Calculated properties

iron gallium rhodium oxide (FeGaRh₂O₆) in Pc, no. 7 / r2SCAN+U / compression modulus: 235 GPa
hafnium tantalum nitride (Hf₃TaN₄) in Pm-3m, no. 221 / r2SCAN / compression modulus: 298 GPa
palladium fluoride (PdF₂) in Pa-3, no. 205 / r2SCAN / compression modulus: 117 GPa
gadolinium iron iridium boride (Gd₂FeIrB₄) in P2₁/m, no. 11 / r2SCAN+rVV10 / compression modulus: 172 GPa
zinc bismuth antimonide (ZnBiSb) in P4₁2₁2, no. 92 / r2SCAN+rVV10 / compression modulus: 41 GPa
InNbBr6 in P312 / r2SCAN+rVV10 / compression modulus: 12 GPa
cesium potassium palladium carbide (CsKPdC₂) in P4₁2₁2, no. 92 / r2SCAN / compression modulus: 34 GPa
ZnGa₄ON₄ in R3m, no. 160 / r2SCAN / compression modulus: 187 GPa
NdCuO3 in R-3c / r2SCAN+U / compression modulus: 182 GPa
TiSBr in Pmmn / r2SCAN+rVV10 / compression modulus: 30 GPa
magnesium nickel oxide (Mg₂NiO₃) in Immm, no. 71 / r2SCAN+U / compression modulus: 181 GPa
Ca₂PtInGaAs₃ in P-6m2, no. 187 / r2SCAN+rVV10 / compression modulus: 68 GPa
α-quartz GeO₂ / r2SCAN / compression modulus: 41 GPa [experiment: bulk modulus 30.5 GPa (quartz)]
scandium carbide (ScC) in C2/c, no. 15 / PBEsol / compression modulus: 145 GPa
stannite Cu2ZnSiTe4 in I-42m / r2SCAN / compression modulus: 57 GPa
magnesium niobium oxide (Mg₆NbO₈) in Cmmm, no. 65 / r2SCAN / compression modulus: 147 GPa